Calculated properties

DFT (r2SCAN) gives MgFe4As12 (#204) a states at the Fermi level per eV per atom of its element (Fe 3d) of 0.58, a states at the Fermi level per eV per atom of its element (As 4s) of 0.020 and a states at the Fermi level per eV per atom of its element (As 4p) of 0.15.
DFT (r2SCAN) gives Ba2Sr3Al9 (#166) a volume of 26 Å³ per atom.
DFT (r2SCAN) predicts that Sr3Pd3Al8 (#71) has a reflectance (450 nm) of 54 %, a reflectance (550 nm) of 55 %, a reflectance (633 nm) of 59 % and a reflectance (650 nm) of 61 %.
DFT (r2SCAN) predicts that PtZnBi (#216) has a colour CIELAB (L*) of 77, a colour CIELAB (a*) of 0.00, a colour CIELAB (b*) of -3 and a colour CIELAB (C*) of 3.
DFT (r2SCAN) predicts that LiBa2Ag4Al5 (#38) has a mean Bader charge (Li) of 0.84 e, a mean Bader charge (Ba) of 1.22 e, a mean Bader charge (Ag) of -1.34 e and a mean Bader charge (Al) of 0.41 e.
DFT (r2SCAN) gives NbTeO5 (#1) a calculated least direct gap with spin-orbit coupling of 2.48 eV.
DFT (r2SCAN) predicts that IrSe2F (C2/m) has an electron density of states mass of 0.45 m_e, an effective density of conduction states at 300 K of 7.5e+18 per cm³, a distance to the next conduction band of 0.91 eV, a hole mass of 0.62 m_e, a hole density of states mass of 1.2 m_e and an effective density of valence states at 300 K of 3.4e+19 per cm³.
DFT (r2SCAN) gives SrCu2O2 (#141) a hole mass (in the ab plane) of 1.4 m_e and a hole mass (along c) of 5.2 m_e.
r2SCAN+rVV10 gives Ca4BiSbS (#63) a nearest neighbours (Ca–S) of 2.57 Å, a nearest neighbours (Ca–Sb) of 3.11 Å and a nearest neighbours (Ca–Bi) of 3.13 Å.
r2SCAN+rVV10 predicts that NaTlCl2 (#166) has a hole mass (in the ab plane) of 2.3 m_e and a hole mass (along c) of 0.44 m_e.
r2SCAN+rVV10 gives Cd2GeS4 (#121) a volume of 25 Å³ per atom.
r2SCAN+rVV10 predicts that Na2U3Po6 (#12) has a states at Fermi level with spin-orbit coupling of 0.40 per eV per atom.
DFT (r2SCAN) predicts that La2Mo3O12 (#113) has a hole mass (in the ab plane) of 19 m_e.
r2SCAN+SOC gives C10H10Br2O2 (#9) a valence spin splitting of 5 meV, a valence spin splitting coefficient α of 0.10 eV Å and a conduction spin splitting of 0.00 meV.
DFT (r2SCAN) predicts that LaY6In (#123) has a states at the Fermi level per eV per atom of its element (La 5d) of 0.66, a states at the Fermi level per eV per atom of its element (La 4f) of 0.080, a states at the Fermi level per eV per atom of its element (Y 4d) of 0.70, a states at the Fermi level per eV per atom of its element (In 5s) of 0.008 and a states at the Fermi level per eV per atom of its element (In 5p) of 0.18.
DFT (r2SCAN) predicts that Hf4InAsN2 (#187) has a mean Bader basin volume (Hf) of 13.7 Å³, a mean Bader basin volume (In) of 26.9 Å³, a mean Bader basin volume (As) of 21.6 Å³ and a mean Bader basin volume (N) of 12.5 Å³.